First-principles data

formula, space group, functional, result
monoclinic Cu1 Mg1 Mn3 O8, C2/m, r2SCAN+U, average net Bader charge per Cu atom 1.35 e; average net Bader charge per Mg atom 1.77 e; average net Bader charge per Mn atom 1.94 e; average net Bader charge per O atom -1.12 e
orthorhombic C1 Hf3 Si1, Cmcm, r²SCAN, electronic DOS at the Fermi energy 0.47 per eV per atom
monoclinic Ir1 K1 O8 P2, C2/m, r²SCAN, effective mass of electrons 3.80 m_0
monoclinic Li1 Na4 O6 Os1, C2/m, r²SCAN, volume 11.3 Å³ per atom
rhombohedral Co2 Ni3 Pd1, R-3m, r²SCAN, worst-axis resistivity scaling figure of merit ρ_0 × λ 15.0 ×10⁻¹⁶ Ω m²; current spin polarisation P 45 %
hexagonal Br12 Mg3 Tl5, P-62m, r2SCAN+rVV10, reflectivity (450 nm) 13 %; reflectivity (550 nm) 12 %; reflectivity (633 nm) 10 %; reflectivity (650 nm) 10 %
hexagonal H2 I4 La1 Pu1, P-6m2, HSE06, theoretical energy gap 2.69 eV
monoclinic C16H13BN2, P21, r2SCAN+rVV10, average net Bader charge per C atom -0.02 e; average net Bader charge per H atom 0.10 e; average net Bader charge per B atom 2.20 e; average net Bader charge per N atom -1.59 e